DFT results

We ran r²SCAN on mercury thioindate (I-4, tetragonal) and found that its theoretical Kane energy EP of the lowest direct interband transition is 4.92 eV and its theoretical absorption onset relative to the band gap is 0.05 eV.